At the SCAN+rVV10 level, a sheet of CaTlSCl (remark: doubtful) shows an electron affinity of 4.10 eV.

According to hybrid DFT (HSE06), CuBSeS in P-4 (2 + 2 superlattice) has a density of 4.963 g/cm³, a mean distance to the nearest neighbour of 2.079 Å, a lattice constant a of 5.180 Å, a lattice constant c of 9.245 Å, a mean distance from Se to its 2 nearest neighbours of 2.070 Å and a mean distance from S to its 2 nearest neighbours of 1.945 Å.